* NH2NH adsorbed on Rh(211) already carrying 9.4 NH adsorbates per square nanometre, surface cell area 1.07 nm²: rev-vdW-DF2 net Bader charge on the adsorbate -0.19 e, work function change on adsorption -0.01 eV, highest harmonic wavenumber of the adsorbate 3405 cm-1
* Al atom adsorbed on Ir(111) at an Al precoverage of 11.6 nm⁻², surface cell area 1.03 nm²: rev-vdW-DF2 (remark: the surface itself rearranges; the layer rearranges into a higher form than its reference, and a lower one may exist; the search may have missed a lower arrangement of the layer) net Bader charge on the adsorbate 1.03 e, work function change on adsorption -0.02 eV, highest harmonic wavenumber of the adsorbate 254 cm-1
* CH4/monolayer WS2, freestanding, 0.72 intact molecules per nm²: r2SCAN+rVV10 net Bader charge on the adsorbate 0.00 e, vacuum level shift on adsorption -0.02 eV
* 3-hexyne adsorbed on Mo(110), with half a layer of O in threefold hollows (2×1), coverage 0.89 per nm², intact: r2SCAN+rVV10 (remark: a bond of the surface opens) net Bader charge on the adsorbate -0.89 e, work function change on adsorption -0.61 eV
* TiF4 adsorbed on bare α-Al2O3(0001), coverage 0.73 per nm², intact: r2SCAN+rVV10 (remark: partly dissociated, with a bond stretched by over 18%) net Bader charge on the adsorbate -0.56 e, vacuum level shift on adsorption 0.63 eV
* SiCl4 adsorbate on Si–H-functionalized α-cristobalite SiO2(101) (Si–H: 4.9 nm⁻²), 0.61 intact molecules per nm²: r2SCAN+rVV10 net Bader charge on the adsorbate 0.00 e, vacuum level shift on adsorption 0.00 eV
* CH3C(O)2CHC(CH3)O* on Ru(10-11): rev-vdW-DF2 net Bader charge on the adsorbate -1.54 e, work function change on adsorption (one adsorbate per 0.93 nm²) -0.73 eV, highest harmonic wavenumber of the adsorbate 3064 cm-1
* Al(C2H5)I on Al-terminated Al3Ti(110): rev-vdW-DF2 net Bader charge on the adsorbate -0.50 e, work function change on adsorption (one adsorbate per 1.4 nm²) 0.12 eV, highest harmonic wavenumber of the adsorbate 2980 cm-1
* CH on Si-terminated CoSi2(111): rev-vdW-DF2 net Bader charge on the adsorbate -1.43 e, work function change on adsorption (one adsorbate per 1.12 nm²) -0.27 eV, highest harmonic wavenumber of the adsorbate 3031 cm-1
* GeCl4 adsorbed on hydroxylated monoclinic HfO2(-111), with 2.3 terminal OH and 2.3 bridging OH per nm², coverage 0.76 per nm², intact: r2SCAN+rVV10 (remark: at best metastable, as a reacted form is lower in r2SCAN+rVV10) net Bader charge on the adsorbate -0.18 e, vacuum level shift on adsorption 0.86 eV
* Al(Me-amd)Cl adsorbed on Al/Rh-terminated RhAl(110), Me-amd: N,N'-dimethylacetamidinate: rev-vdW-DF2 net Bader charge on the adsorbate 0.44 e, work function change on adsorption (one adsorbate per 1.01 nm²) -0.82 eV, highest harmonic wavenumber of the adsorbate 3039 cm-1
* CNH adsorbed on Si-terminated PtSi(011) (axes b < a < c): rev-vdW-DF2 net Bader charge on the adsorbate -0.43 e, work function change on adsorption (one adsorbate per 1.58 nm²) -0.57 eV, highest harmonic wavenumber of the adsorbate 3486 cm-1